First-principles data

With r2SCAN+rVV10, we obtain for Hg2BrF (space group Cm) a mean Bader basin volume (Hg) of 27.8 Å³, a mean Bader basin volume (Br) of 31.8 Å³ and a mean Bader basin volume (F) of 16.5 Å³.
Calculations on Ca3MgO8Si2 (space group C2/c) with DFT (r2SCAN) yield a mean Bader basin volume (Ca) of 11.9 Å³, a mean Bader basin volume (Mg) of 4.5 Å³, a mean Bader basin volume (Si) of 2.7 Å³ and a mean Bader basin volume (O) of 14.8 Å³.
With r2SCAN+rVV10, we obtain for Al2BaTe4 (space group I4/m) a mean Bader basin volume (Ba) of 32.5 Å³, a mean Bader basin volume (Al) of 8.0 Å³ and a mean Bader basin volume (Te) of 48.4 Å³.
Calculations on CGaMoTa (space group P-3m1) with DFT (r2SCAN) yield a mean Bader basin volume (Ta) of 13.7 Å³, a mean Bader basin volume (Mo) of 13.8 Å³, a mean Bader basin volume (Ga) of 17.3 Å³ and a mean Bader basin volume (C) of 10.1 Å³.
Calculations on AsMnO6V (space group P-31c) with r2SCAN+U yield a mean Bader basin volume (Mn) of 10.0 Å³, a mean Bader basin volume (V) of 6.2 Å³, a mean Bader basin volume (As) of 5.7 Å³ and a mean Bader basin volume (O) of 12.1 Å³.
Calculations on CoMn2O4 (space group I41/amd) with r2SCAN+U yield a mean Bader basin volume (Co) of 11.2 Å³, a mean Bader basin volume (Mn) of 7.9 Å³ and a mean Bader basin volume (O) of 12.3 Å³.
With DFT (r2SCAN), we obtain for Cr2IrPt (space group Pmm2) a mean Bader basin volume (Cr) of 9.8 Å³, a mean Bader basin volume (Ir) of 18.2 Å³ and a mean Bader basin volume (Pt) of 18.1 Å³.
Calculations on In5Mg3 (space group Cm) with DFT (r2SCAN) yield a mean Bader basin volume (Mg) of 8.7 Å³ and a mean Bader basin volume (In) of 33.7 Å³.
With DFT (r2SCAN), we obtain for F7Gd2Na (space group R-3m) a mean Bader basin volume (Na) of 8.8 Å³, a mean Bader basin volume (Gd) of 14.0 Å³ and a mean Bader basin volume (F) of 15.6 Å³.
Calculations on La2RhIr3Sb4 (space group P-4m2) with DFT (r2SCAN) yield a mean Bader basin volume (La) of 22.1 Å³, a mean Bader basin volume (Rh) of 20.5 Å³, a mean Bader basin volume (Ir) of 23.9 Å³ and a mean Bader basin volume (Sb) of 20.7 Å³.
Calculations on RhAsS (space group Pca21) with DFT (r2SCAN) yield a mean Bader basin volume (Rh) of 15.3 Å³, a mean Bader basin volume (As) of 16.3 Å³ and a mean Bader basin volume (S) of 17.4 Å³.
With DFT (r2SCAN), we obtain for ordered Pd3Ga0.5Al0.5 (space group Cmmm) a mean Bader basin volume (Pd) of 16.6 Å³, a mean Bader basin volume (Ga) of 11.4 Å³ and a mean Bader basin volume (Al) of 6.3 Å³.